{"formula": "scandium cobalt silicide (Sc₂Co₂Si)", "sg": "P1̄, No. 2", "case": "neutral Si-site vacancy, supercell size: 30 atoms", "xc": "DFT (r2SCAN)", "mean radial displacement of the defect's first coordination shell (positive outward) [Å]": -0.166, "max. displacement of host atoms [Å]": 0.264}
{"formula": "uranium gold antimonide (UAuSb₂)", "sg": "P4/nmm, No. 129", "case": "neutral U-site vacancy, supercell size: 32 atoms", "xc": "DFT-PBEsol", "mean radial displacement of the defect's first coordination shell (positive outward) [Å]": -0.024, "max. displacement of host atoms [Å]": 0.079}
{"formula": "Sc-Co-Al compound Sc₂Co₃Al", "sg": "R3̄m, No. 166", "case": "neutral Al-site vacancy, supercell size: 24 atoms", "xc": "DFT (r2SCAN)", "mean radial displacement of the defect's first coordination shell (positive outward) [Å]": -0.085, "max. displacement of host atoms [Å]": 0.087}
{"formula": "Co-Ni-Cu compound CoNi₄Cu₃", "sg": "P2/m, No. 10", "case": "neutral Ni-site vacancy (next to 4 Co, 2 Cu and 6 Ni), supercell size: 32 atoms", "xc": "DFT (r2SCAN)", "mean radial displacement of the defect's first coordination shell (positive outward) [Å]": -0.027, "max. displacement of host atoms [Å]": 0.059}
{"formula": "Cd5ZnSe4Te2", "sg": "Cm", "case": "neutral Te vacancy (next to 2 Cd and 2 Zn), 36-atom cell", "xc": "hybrid DFT (HSE06)", "mean radial displacement of the defect's first coordination shell (positive outward) [Å]": -0.101, "max. displacement of host atoms [Å]": 0.845}
{"formula": "strontium indium phosphide (SrInP)", "sg": "P3m1, No. 156", "case": "neutral In-site vacancy, supercell size: 27 atoms", "xc": "DFT (r2SCAN)", "mean radial displacement of the defect's first coordination shell (positive outward) [Å]": 0.063, "max. displacement of host atoms [Å]": 0.235}
{"formula": "GeBi4S7", "sg": "Cm", "case": "neutral Ge-on-S antisite (site 5 of 7), 36-atom cell", "xc": "r²SCAN+rVV10", "mean radial displacement of the defect's first coordination shell (positive outward) [Å]": -0.014, "max. displacement of host atoms [Å]": 0.323}
{"formula": "yttrium carbide (Y₅C)", "sg": "R3̄m, No. 166", "case": "neutral Y-site vacancy (site 3 of 3), supercell size: 24 atoms", "xc": "DFT (r2SCAN)", "mean radial displacement of the defect's first coordination shell (positive outward) [Å]": 0.013, "max. displacement of host atoms [Å]": 0.065}
{"formula": "stillwellite-type SrBPO₅", "case": "neutral O-site vacancy (next to 1 P), supercell size: 24 atoms", "xc": "hybrid DFT (HSE06)", "mean radial displacement of the defect's first coordination shell (positive outward) [Å]": -0.133, "max. displacement of host atoms [Å]": 0.384}
{"formula": "iridium nickel silicide (Ir₃NiSi₂)", "sg": "P4̄m2, No. 115", "case": "neutral Ir-on-Si antisite defect, supercell size: 24 atoms", "xc": "DFT (r2SCAN)", "mean radial displacement of the defect's first coordination shell (positive outward) [Å]": 0.085, "max. displacement of host atoms [Å]": 0.114}
{"formula": "ordered Zr₁.₅Ti₁.₅Au", "sg": "Pmm2, No. 25", "case": "neutral Zr-on-Au antisite defect (site 1 of 2), supercell size: 32 atoms", "xc": "DFT (r2SCAN)", "mean radial displacement of the defect's first coordination shell (positive outward) [Å]": 0.038, "max. displacement of host atoms [Å]": 0.094}
{"formula": "Pb₇S₅Se₂", "sg": "R3̄m, No. 166", "case": "neutral Pb-site vacancy (site 3 of 4), supercell size: 42 atoms", "xc": "DFT (r2SCAN)", "mean radial displacement of the defect's first coordination shell (positive outward) [Å]": 0.133, "max. displacement of host atoms [Å]": 0.145}
{"formula": "ordered YOBr₀.₅I₀.₅", "sg": "P4mm, No. 99", "case": "neutral I-on-Br antisite defect, supercell size: 48 atoms", "xc": "r²SCAN+D3(BJ)", "mean radial displacement of the defect's first coordination shell (positive outward) [Å]": 0.004, "max. displacement of host atoms [Å]": 0.046}
{"formula": "Ba2CaIn2Sb4", "sg": "C2/m", "case": "neutral Ba-on-Ca antisite, 36-atom cell", "xc": "DFT (r2SCAN)", "mean radial displacement of the defect's first coordination shell (positive outward) [Å]": 0.128, "max. displacement of host atoms [Å]": 0.373}
{"formula": "zirconium nickel silicide (ZrNiSi)", "sg": "Pnma, No. 62", "case": "neutral Zr-on-Ni antisite defect, supercell size: 24 atoms", "xc": "DFT (r2SCAN)", "mean radial displacement of the defect's first coordination shell (positive outward) [Å]": 0.171, "max. displacement of host atoms [Å]": 0.196}
{"formula": "calcium magnesium copper phosphide (Ca₃Mg₂Cu₂P₄)", "sg": "P3̄m1, No. 164", "case": "neutral Ca-site vacancy (9-fold site), supercell size: 33 atoms", "xc": "DFT (r2SCAN)", "mean radial displacement of the defect's first coordination shell (positive outward) [Å]": 0.001, "max. displacement of host atoms [Å]": 0.141}
{"formula": "lanthanum copper phosphide (LaCu₄P₃)", "sg": "P4/mmm, No. 123", "case": "neutral Cu-site vacancy, supercell size: 32 atoms", "xc": "DFT (r2SCAN)", "mean radial displacement of the defect's first coordination shell (positive outward) [Å]": -0.029, "max. displacement of host atoms [Å]": 0.072}
{"formula": "ordered Ba₁.₅Ca₀.₅Mg", "sg": "P4/mmm, No. 123", "case": "neutral Mg-site vacancy, supercell size: 24 atoms", "xc": "DFT (r2SCAN)", "mean radial displacement of the defect's first coordination shell (positive outward) [Å]": 0.010, "max. displacement of host atoms [Å]": 0.082}
{"formula": "CaSc2SiN4", "sg": "Cmcm", "case": "neutral Sc vacancy, 48-atom cell", "xc": "DFT (r2SCAN)", "mean radial displacement of the defect's first coordination shell (positive outward) [Å]": 0.106, "max. displacement of host atoms [Å]": 0.173}
{"formula": "La-Pd compound La₃Pd", "sg": "Cmcm, No. 63", "case": "neutral La-on-Pd antisite defect, supercell size: 24 atoms", "xc": "DFT (r2SCAN)", "mean radial displacement of the defect's first coordination shell (positive outward) [Å]": 0.229, "max. displacement of host atoms [Å]": 0.336}
{"formula": "LaYSbTe", "sg": "R3m, No. 160", "case": "neutral Te-site vacancy, supercell size: 28 atoms", "xc": "DFT (r2SCAN)", "mean radial displacement of the defect's first coordination shell (positive outward) [Å]": -0.015, "max. displacement of host atoms [Å]": 0.031}
{"formula": "TaCl3Br", "sg": "Immm", "case": "neutral Cl vacancy (1-fold site), 30-atom cell", "xc": "r²SCAN+D3(BJ)", "mean radial displacement of the defect's first coordination shell (positive outward) [Å]": 0.407, "max. displacement of host atoms [Å]": 0.411}
{"formula": "barium palladium tin phosphide (BaPd₄SnP₂)", "sg": "P4/mmm, No. 123", "case": "neutral P-site vacancy, supercell size: 32 atoms", "xc": "DFT (r2SCAN)", "mean radial displacement of the defect's first coordination shell (positive outward) [Å]": -0.052, "max. displacement of host atoms [Å]": 0.089}
{"formula": "Ag2CdGeS4", "sg": "I-42m", "case": "neutral S vacancy, 32-atom cell", "xc": "DFT (r2SCAN)", "mean radial displacement of the defect's first coordination shell (positive outward) [Å]": -0.332, "max. displacement of host atoms [Å]": 0.805}